With r2SCAN, we obtain for tetragonal Sc2MgGa9 (#123) an elastic constant (C11) of 115 GPa, an elastic constant (C12) of 57.4 GPa, an elastic constant (C13) of 50.1 GPa, an elastic constant (C33) of 118 GPa, an elastic constant (C44) of 15.3 GPa and an elastic constant (C66) of 25.6 GPa.
Calculations on monoclinic BaAu11Al (#12) with r2SCAN yield a permittivity at 633 nm (ε1) of -12 and a permittivity at 633 nm (ε2) of 15.
With r2SCAN, we obtain for SrRhCu2 (Pmmn) a states at the Fermi level of 0.43 per eV per atom.
Calculations on hexagonal BaCuAg (#187) with r2SCAN yield a states at the Fermi level of 0.38 per eV per atom.
Calculations on monoclinic MgMnV4O12 (#5) with r2SCAN+U yield a formation energy of -2.36 eV per atom.
Calculations on monoclinic LiCo2O4 (#10) with r2SCAN+U shifted to the HSE06 gap yield a refractive index at 589 nm (nearly perpendicular to the ab plane) of 2.33, a refractive index at 589 nm (along b) of 2.90 and a refractive index at 589 nm (at 4° from a) of 2.91.
Calculations on orthorhombic HfZr2NiRh2Al3 (#38) with r2SCAN yield a resistivity times mean free path along worst axis of 50.1 ×10⁻¹⁶ Ω m².
Calculations on orthorhombic PbSe (#63) with r2SCAN+rVV10 yield a mean Bader charge (Pb) of 0.91 e and a mean Bader charge (Se) of -0.91 e.
Calculations on monoclinic PtAuSe4 (#12) with r2SCAN+rVV10 yield a width of hyperbolic range of 0.00 eV and a mean interband ε2 from 800 to 2500 nm of 44.
With r2SCAN+rVV10, we obtain for monoclinic FrHBr2 (#15) a formation energy of -1.11 eV per atom.
With r2SCAN+rVV10, we obtain for HF (Cmcm) an elastic constant (C11) of 42.9 GPa, an elastic constant (C12) of 15.1 GPa, an elastic constant (C13) of 5.3 GPa, an elastic constant (C22) of 67.6 GPa, an elastic constant (C23) of 5.3 GPa and an elastic constant (C33) of 23.9 GPa.
Calculations on monoclinic Hf2ZrNi4As4 (#6) with r2SCAN yield a states at the Fermi level per eV per atom of its element (Hf 5d) of 0.23, a states at the Fermi level per eV per atom of its element (Zr 4d) of 0.24, a states at the Fermi level per eV per atom of its element (Ni 3d) of 0.17, a states at the Fermi level per eV per atom of its element (As 4s) of 0.006 and a states at the Fermi level per eV per atom of its element (As 4p) of 0.064.
With r2SCAN+rVV10, we obtain for monoclinic SnGe2Se6 (#15) a shear modulus of 13.8 GPa, a Young's modulus of 34.5 GPa, a Poisson ratio of 0.25, a density of 4.85 g/cm³, a hydrostatic bulk modulus of 22.5 GPa and a universal anisotropy index of 2.0.
With r2SCAN, we obtain for triclinic Pd13P2 (#2) a field gradient Vzz (P) of -2.62 ×10²¹ V/m² and a field gradient's asymmetry (P) of 0.76.
Calculations on monoclinic Na2Li2PaSe4 (#12) with r2SCAN shifted to the HSE06 gap yield a theoretical onset above band gap of 0.56 eV, an onset of direct absorption at 10 per μm of 4.51 eV, a direct absorption at 589 nm of 0.00 per μm and an efficiency of an ideal solar cell 0.5 μm thick by direct absorption of 9.1 %.
With r2SCAN, we obtain for hexagonal CaY2Ga6 (#191) a mean Bader basin volume (Ca) of 14.3 Å³, a mean Bader basin volume (Y) of 17.3 Å³ and a mean Bader basin volume (Ga) of 23.9 Å³.
Calculations on K2Hg2Br5 (C2/m) with r2SCAN+rVV10 yield a plasma frequency of 2.01 eV, a rms Fermi velocity of 8.48 ×10⁵ m/s, a resistivity times mean free path of 103 ×10⁻¹⁶ Ω m², a lowest plasma frequency of 0.07 eV, a highest plasma frequency of 3.47 eV and a resistivity times mean free path along best axis of 34.6 ×10⁻¹⁶ Ω m².
With r2SCAN, we obtain for tetragonal ScTa4Fe5 (#123) a net magnetic moment of 0.00 μB per atom.
Calculations on tetragonal SrCo4Si6 (#121) with r2SCAN yield an elastic constant (C11) of 297 GPa, an elastic constant (C12) of 61.7 GPa, an elastic constant (C13) of 77.4 GPa, an elastic constant (C33) of 333 GPa, an elastic constant (C44) of 106 GPa and an elastic constant (C66) of 14.8 GPa.
With r2SCAN, we obtain for orthorhombic Ti3C2 (#70) an elastic constant (C44) of 139 GPa, an elastic constant (C55) of 118 GPa and an elastic constant (C66) of 142 GPa.
Calculations on rhombohedral K3PbRh3O8 (#166) with r2SCAN yield an electron mass (in the ab plane) of 1.8 m_e and an electron mass (along c) of 1.2 m_e.
Calculations on monoclinic RbAuPSe2S (#12) with r2SCAN+rVV10 yield a field gradient Vzz (Rb) of 1.18 ×10²¹ V/m², a field gradient's asymmetry (Rb) of 0.14, a quadrupole coupling size (Rb) of 3.81 MHz, a highest NQR line (Rb) of 1.91 MHz, a field gradient Vzz (P) of -2.03 ×10²¹ V/m² and a field gradient's asymmetry (P) of 0.23.
Calculations on tetragonal TiVNi (#129) with r2SCAN yield a nearest neighbours (V–V) of 2.49 Å and a nearest neighbours (Ti–Ni) of 2.50 Å.
With HSE06, we obtain for C15H15BrN2O3 (P-1) a theoretical band gap of 3.91 eV.